Computed values

| Compound | Symmetry | Functional | Magnetization M [μ_B/atom] |
|---|---|---|---|
| manganese(II) hexacyanoosmate(II) | P3̄1m | DFT (r2SCAN) | 0.00 |
| RbKF6 | C2/m | DFT (r2SCAN) | 0.00 |
| AlZn₂Ba₆ | Immm | DFT (r2SCAN) | 0.06 |
| Sn₂CrBa₃O₉ | C2/m | r2SCAN+U | 0.00 |
| AcAg₂Cs₃F₉ | P3̄m1 | DFT (r2SCAN) | 0.07 |
| Pd₂Fe | Immm | DFT (r2SCAN) | 1.29 |
| CeAgCsBr₅ | C2/c | r2SCAN+U | 0.00 |
| RuMnNbTa | P4mm | DFT (r2SCAN) | 0.00 |
| MnTl₂Cs₂Cl₆ | C2/m | r2SCAN+U+rVV10 | 0.45 |
| MnCdPbCl₆ | P3̄1c | r2SCAN+U+rVV10 | 0.00 |
| Al₂ZrSc₃ | P4/mmm | DFT (r2SCAN) | 0.00 |
| Pt₂FeCr | I4̄m2 | DFT (r2SCAN) | 0.05 |
| KOsP₂O₈ | R3̄ | DFT (r2SCAN) | 0.00 |
| In₃Pd₂CoMg₃ | P6̄2m | DFT (r2SCAN) | 0.00 |
| TiFe2Ir | F-43m | DFT (r2SCAN) | 1.25 |
| Na2LiPuCl6 | R3 | r2SCAN+rVV10 | 0.50 |